Computed values

hybrid DFT (HSE06) run on w-GaN:(Zn,O) with Zn substituting 2.08% of cations and O substituting 2.08% of anions, unstressed single-domain crystal, disorder represented by a single Ga47ZnN47O quasirandom cell (remark: the same calculation in r2SCAN+rVV10 missed its lab check) finished: piezoelectric coefficient d33 = 2.6 pm/V, piezoelectric coefficient d31 = -1.4 pm/V, piezoelectric coefficient d15 = -3.0 pm/V, effective piezoelectric coefficient d33,f of a clamped film along c = 1.97 pm/V
hybrid DFT (HSE06) run on vacancy-compensated Bi-doped Pca2₁ HfO2, Bi on 6.25% of cation sites and vacancies on 1.56% of O sites, fully relaxed, one Hf30Bi2O63 special quasirandom structure (SQS), single-domain, x_1 along the long axis and x_3 along P, with P referenced to fluorite (remark: not checked against measurements) finished: piezoelectric coefficient d33 = -1.5 pm/V, piezoelectric coefficient d31 = -5.1 pm/V, piezoelectric coefficient d32 = -1.8 pm/V, piezoelectric coefficient d15 = -5.1 pm/V, piezoelectric coefficient d24 = 5.1 pm/V, effective piezoelectric coefficient d33,f of a clamped film along c = -3.32 pm/V
r2SCAN+rVV10 run on wurtzite GaN:Si with 18.8% cation-site substitution and 6.25% of cation sites vacant for charge compensation, unstressed single-domain crystal, disorder represented by a single Ga36Si9N48 quasirandom cell (remark: this method missed its lab check) finished: piezoelectric coefficient d33 = 2.9 pm/V, piezoelectric coefficient d31 = -1.5 pm/V, piezoelectric coefficient d15 = -3.2 pm/V, effective piezoelectric coefficient d33,f of a clamped film along c = 2.20 pm/V
DFT (PBEsol) run on wurtzite ZnO with Al on 12.5% of the cation sites and compensating vacancies on 6.25% of the cation sites, stress-free, one quasi-random Zn39Al6O48 cell, single domain (remark: the same calculation in r2SCAN+rVV10 missed its lab check) finished: piezoelectric coefficient d33 = 13.2 pm/V, piezoelectric coefficient d31 = -6.4 pm/V, piezoelectric coefficient d15 = -12.4 pm/V, effective piezoelectric coefficient d33,f of a clamped film along c = 6.89 pm/V